| Formula | Space group | Case | Theory | Remark | Result |
|---|---|---|---|---|---|
| Y2Cu3Zn4Al | P-4m2 | - | DFT-HSE06 | - | density of states N(E) averaged over approximately E_F ± 0.4 eV 0.449 states/eV per atom |
| WAl5 | P6322 | Co substituting for W, 25% Co | HSEsol | - | density of states N(E) averaged over approximately E_F ± 0.4 eV 0.253 states/eV per atom |
| PdF5 | C2/c | - | rVV10 | - | density of states N(E) averaged over approximately E_F ± 0.4 eV 0.911 states/eV per atom |
| Ca4RhPd3 | P4/mmm | neutral antisite rhodium on the calcium sublattice, 32-atom supercell | DFT-HSE06 | - | density of states N(E) averaged over approximately E_F ± 0.4 eV 0.364 states/eV per atom |
| Y3AgIn3Ge2 | P31m | neutral indium vacancy, 27-atom supercell | HSEsol | - | density of states N(E) averaged over approximately E_F ± 0.4 eV 0.405 states/eV per atom |
| Ba2CuTeO6 | I4/mmm | neutral oxygen self-interstitial, 30-atom supercell | DFT-r2SCAN | - | density of states N(E) averaged over approximately E_F ± 0.4 eV 0.132 states/eV per atom; spin polarization around the Fermi energy -43.35 %; net spin magnetisation per cell 2.996 μB; largest local spin magnetic moment μ_spin 0.683 μB |
| CaMgIn | Pnma | - | AM05 | - | density of states N(E) averaged over approximately E_F ± 0.4 eV 0.611 states/eV per atom |
| L12 PtCu3 | - | chromium-for-platinum substitution, 1-in-8 replacement | AM05 | doubtful: the average over energy may be far from the value at the Fermi level itself, and can even change the other way | density of states N(E) averaged over approximately E_F ± 0.4 eV 0.458 states/eV per atom |
| La2PdZn4Ga3 | P-4m2 | - | OFR2 | - | density of states N(E) averaged over approximately E_F ± 0.4 eV 0.447 states/eV per atom |
| Rh5Sn | Cmmm | - | BEEF-vdW | - | density of states N(E) averaged over approximately E_F ± 0.4 eV 1.209 states/eV per atom |
| Cu | - | substitutional cobalt, 12.5% Co-doped | LDA+SOC | - | density of states N(E) averaged over approximately E_F ± 0.4 eV 0.776 states/eV per atom; net spin magnetisation per cell 0.724 μB; largest local spin magnetic moment μ_spin 0.747 μB; largest orbital moment magnitude on any atom 0.095 μB |
| SnGe6Si | R3m | neutral silicon vacancy, 32-atom supercell | DFT-r2SCAN | - | density of states N(E) averaged over approximately E_F ± 0.4 eV 0.133 states/eV per atom |
| LaIr2Al3 | Cmcm | neutral antisite aluminum on the iridium sublattice, 24-atom supercell | DFT-PBEsol | - | density of states N(E) averaged over approximately E_F ± 0.4 eV 0.462 states/eV per atom |
| NbIrNiZn | I-4m2 | platinum-for-nickel substitution, 1-in-8 replacement | DFT-HSE06 | doubtful: the average over energy may be far from the value at the Fermi level itself, and can even change the other way | density of states N(E) averaged over approximately E_F ± 0.4 eV 0.271 states/eV per atom |
| ScHfN | P3m1 | neutral hafnium vacancy, 27-atom supercell | vdW-DF-cx | - | density of states N(E) averaged over approximately E_F ± 0.4 eV 0.752 states/eV per atom |
| Ti4AgIn3 | I4/mmm | - | DFT-HSE06 | - | density of states N(E) averaged over approximately E_F ± 0.4 eV 0.698 states/eV per atom |